Simulation summary

| Formula | Space group | System | Functional | Result |
|---|---|---|---|---|
| Ge5SiC2 | R3m | +1% biaxial strain in the (0001) plane | PBE | mean density of states in a window of roughly ±0.2 eV centred on E$_{F}$ 0.062 states/eV per atom; E(ε) − E(0) 1.981 meV/atom; half-trace of the in-plane stress tensor (compression negative) 1.871 GPa |
| NbMoSe4 | - | sheet | PBE | mean density of states in a window of roughly ±0.2 eV centred on E$_{F}$ 0.663 states/eV per atom |